First-principles data

| Crystal | Space group | Method | Remark | Result |
|---|---|---|---|---|
| TiN (100) contact to SiO2 (001) [I-42d] | - | r²SCAN+rVV10 with HSE06 band edges | this method failed a lab check: a barrier's change between two metals on one substrate | n-type SBH 3.46 eV; p-type SBH 4.37 eV |
| Sr3As4 (010)/Ag2ZnSnS4 (001) interface | - | r²SCAN+rVV10 | - | interface separation energy 0.836 J/m^2; closest atomic contact across the interface 2.45 angstrom; interface dipole Δ -1.17 eV |
| ScAl3N4 (010) [wurtzite (11-20)]/NiSi3P4 (101) | - | r²SCAN+rVV10 with HSE06 band edges | - | valence band offset (film relative to the substrate) -2.46 eV; conduction band offset (film relative to the substrate) 1.66 eV |
| LaAlO3 (10−10)–W (110) interface | - | r²SCAN+rVV10 | - | interface distance d_int 1.49 angstrom |
| Fm-3m Cs2PtCl6(111) on P63/mmc BN(0001) | - | r²SCAN+rVV10 | - | interface separation energy 0.277 J/m^2; closest atomic contact across the interface 3.29 angstrom; interface dipole Δ 0.0751 eV |
| P4/mmm TiAl(101) on Pmmm KAuO2(011) | - | r²SCAN+rVV10 | this method failed a lab check: work of separation | interface separation energy 4.72 J/m^2 |
| P63/mmc Re(0001) on Pna21 LiB3O5(100), fit 2 | - | r²SCAN+rVV10 | - | closest atomic contact across the interface 2.12 angstrom; interface dipole Δ 0.729 eV |
| scandium nickel phosphide (ScNiP) | Pnma | r²SCAN+rVV10 | - | r2SCAN+rVV10 work of adhesion W_ad with Mg(0001) 1.35 J/m^2; interfacial energy γ with the magnesium (0001) surface calculated using r2SCAN+rVV10 1.27 J/m^2; r2SCAN+rVV10 wetting ratio with Mg(0001) 0.957 |
| Ca on AlP(110) | - | r2SCAN | - | γ_int -1.96 J/m^2 |
| Cs2TeBr6 (100)/tetragonal BaTiO3 (100) | - | r²SCAN+rVV10 with HSE06 band edges | - | valence band offset (film relative to the substrate) -0.828 eV; conduction band offset (film relative to the substrate) -1.68 eV |
| hexagonal C (0001)/Ag4SiO4 (101) interface | - | r²SCAN+rVV10 | this method failed a lab check: work of separation | interface separation energy 0.484 J/m^2 |
| LiNbO3 (11−20)–Ag (111) interface | - | r²SCAN+rVV10 with HSE06 band edges | - | n-type SBH 0.828 eV |